Simulation summary

Q: What does r2SCAN with HSE06 band edges give for a Sc3Bi gate electrode on a-Al2O3 (remark: a learned potential made the glass; doubtful)?
A: The p-type SBH is 5.09 eV.

Q: What does r2SCAN+rVV10 with HSE06 band edges give for the Nb2B3(010)/Cu3NbSe4(110) interface (remark: this method failed a lab check: a barrier's change between two metals on one substrate)?
A: The n-type SBH is 0.933 eV and the p-type SBH is 1.22 eV.

Task: estimate the r2SCAN+rVV10 result for Ta5Si3(110) deposited on PbSe(110).
Answer: d_min (film–substrate) 2.58 Å and interface dipole potential step ΔV -0.0527 eV

Task: estimate the r2SCAN+rVV10 with HSE06 band edges result for the Ti3AlC2(0001)/ZnGeN2(120) interface, coincidence cell 2 (remark: this method failed a lab check: a barrier's change between two metals on one substrate).
Answer: n-type SBH 0.665 eV and p-type SBH 2.60 eV

Task: estimate the r2SCAN+rVV10 with HSE06 band edges result for the Sn(100)/ZnSnAs2(101) interface, coincidence cell 2 (remark: this method failed a lab check: a barrier's change between two metals on one substrate).
Answer: n-type SBH 0.535 eV and p-type SBH 0.108 eV

Q: What does r2SCAN+rVV10 give for CuAlS2(110) deposited on BaSnO3(110)?
A: The separation work is 1.43 J/m2, the d_min (film–substrate) is 1.76 Å and the interface dipole potential step ΔV is 1.01 eV.

Task: estimate the r2SCAN+rVV10 result for Pm-3m CoGa(110) on F-43m GaAs(110).
Answer: d_min (film–substrate) 2.39 Å and interface dipole potential step ΔV 0.839 eV

Task: estimate the r2SCAN+rVV10 with HSE06 band edges result for LaOCl on ZrSe2.
Answer: CBO (top layer − the bottom layer) 2.77 eV

Q: What does r2SCAN+rVV10 with HSE06 band edges give for Pnma MoO3(100) on C2/c Ta2O5(110)?
A: The VBO (film − the substrate) is -2.15 eV and the CBO (film − the substrate) is -3.63 eV.

Task: estimate the r2SCAN+rVV10 with HSE06 band edges result for the Au(111)/BaF2(110) interface, coincidence cell 3 (remark: this method failed a lab check: a barrier's change between two metals on one substrate).
Answer: n-type SBH 4.59 eV and p-type SBH 4.24 eV

Task: estimate the r2SCAN with HSE06 band edges result for a Mn3Ba gate electrode on a-Al2O3 (remark: a learned potential made the glass; doubtful).
Answer: p-type SBH 5.06 eV

Q: What does r2SCAN+rVV10 give for In(110) deposited on PtGe(101)?
A: The separation work is 2.01 J/m2, the d_min (film–substrate) is 2.64 Å and the ΔΦ (film relative to the substrate) is -0.846 eV.